{"formula": "monoclinic ordered Ga₀.₅In₀.₅As₀.₅Sb₀.₅", "sg": "No. 10", "xc": "OFR2", "density of states within about 0.4 eV of the Fermi energy [states/eV per atom]": 0.195}